DFT (r2SCAN) run on Ca₃GaSn₁₂ (space group P4/mmm, tetragonal) finished: DOS at the Fermi level = 0.38 per eV per atom
DFT (r2SCAN) run on YMgRhIr (space group F4̄3m, cubic) finished: DOS at the Fermi level = 0.46 per eV per atom